First-principles data

* RuCo2Ni3Al6 [I4mm], neutral Co vacancy (14-fold site), 24-atom cell, from the pure elements: r2SCAN meta-GGA E_f 0.98 eV
* GaLaMgPd2 [I-4m2], neutral gallium antisite on the lanthanum site, 25-atom supercell, referenced to the pure elements: SevenNet-l3i5 (machine-learned potential) E_f 1.66 eV
* TiNi5Cu2 [I4/mmm], neutral Ni vacancy (next to 8 Ni and 4 Ti), 32-atom cell, from the pure elements: GGA-PBEsol E_f 1.97 eV
* GeY2Zn3 [Fmmm], neutral vacancy on the germanium sublattice, 36-atom supercell, referenced to the pure elements: PET-OMat-S (machine-learned potential) E_f 2.40 eV
* germanium dioxide [Pna21], neutral oxygen interstitial, O-rich limit, 24-atom supercell: r2SCAN+D3(BJ) E_f 1.89 eV
* Al3MoNb12 [Pmmm], neutral vacancy on the niobium sublattice (site 5 of 5), 32-atom supercell, referenced to the pure elements: GGA-PBEsol E_f 2.93 eV
* Co2La3Sn7 [P2/m], neutral oxygen in an interstitial position, 24-atom supercell, referenced to the pure elements: TM (remark: doubtful: it includes the strain energy of another functional's geometry) E_f -3.59 eV
* MnWO4 [Cmcm], neutral H interstitial, 36-atom cell, from the pure elements: GGA-PBEsol (remark: not the ground state) E_f 1.15 eV
* Hf2Zr2NbS10 [P-3m1], neutral Hf vacancy, 45-atom cell, from the pure elements: r2SCAN+D3(BJ) (remark: doubtful: the cells may differ in a second way, such as a distortion that only some of them made, so their differences needn't come from the stated change) E_f 7.88 eV
* BiMg5Y6 [Immm], neutral bismuth antisite on the magnesium site (site 1 of 3), 24-atom supercell, referenced to the pure elements: r2SCAN+SOC (remark: doubtful: it includes the strain energy of another functional's geometry) E_f -1.39 eV
* S3Se2Sn4Te3 [P3m1], neutral sulfur antisite on the tin site (site 1 of 4), 36-atom supercell, referenced to the pure elements: MACE-MPA-0 (machine-learned potential) (remark: doubtful: it includes the strain energy of another functional's geometry) E_f 1.78 eV
* Co4IrZr [F-43m], neutral cobalt antisite on the iridium site, 24-atom supercell, referenced to the pure elements: TM E_f 0.83 eV
* AlLa2Pd3Si4 [P-4m2], neutral vacancy on the silicon sublattice (site 1 of 3), 40-atom supercell, referenced to the pure elements: PET-OMAD-S (machine-learned potential) E_f 1.19 eV
* As4B5Ga3N4 [Cm], neutral gallium antisite on the arsenic site (site 3 of 4), 32-atom supercell, referenced to the pure elements: rev-vdW-DF2 (remark: doubtful: it includes the strain energy of another functional's geometry) E_f 0.95 eV
* GeO6Pd2, neutral vacancy on the oxygen sublattice (next to 1 Ge and 2 Pd) in a sheet, 27-atom supercell, referenced to the pure elements: MACE-MPA-0 (machine-learned potential) E_f 1.95 eV
* In12GaSn3 [P4/mmm], neutral In vacancy (site 3 of 5), 32-atom cell, from the pure elements: GGA-PBEsol (remark: doubtful) E_f 0.37 eV